{"formula": "Ge7C", "sg": "P-43m", "case": "-1.5% biaxial strain in the (001) plane", "xc": "SevenNet-l3i5 (machine-learned potential)", "energy relative to the unstrained cell [meV/atom]": 2.023, "mean in-plane stress, positive in tension [GPa]": -1.023}
{"formula": "VTiO4", "sg": "Cmmm", "case": "[001] axis strained uniaxially by +1.5%", "xc": "PET-OMat-S (machine-learned potential)", "energy relative to the unstrained cell [meV/atom]": 1.860, "uniaxial stress, positive in tension [GPa]": 3.744}
{"formula": "MgB2TiO6", "sg": "R-3", "case": "+0.8% biaxial strain in the (11-20) plane", "xc": "SevenNet-0 (machine-learned potential)", "energy relative to the unstrained cell [meV/atom]": 0.916, "mean in-plane stress, positive in tension [GPa]": 1.924}
{"formula": "Al5GaSb6", "sg": "Pm", "case": "shear strain of +1.12% between the [010] and [100] directions", "xc": "DFT (PBEsol)", "energy relative to the unstrained cell [meV/atom]": 0.362, "shear stress [GPa]": 0.353}